Computed values

Formula; Symmetry; Method; Result
Ge(SO3)2; P21/c; HSE; "calculated direct gap Eg^dir 5.09 eV; calculated E_gap with SO coupling 5.07 eV"
hexagonal Nb₄AlC₂As; P-6m2; r²SCAN; "As 4s orbital occupancy per atom 1.5; DOS-weighted average of E − EF over occupied As 4s states -12.02 eV; As 4p orbital occupancy per atom 3.5; DOS-weighted average of E − EF over occupied As 4p states -4.15 eV"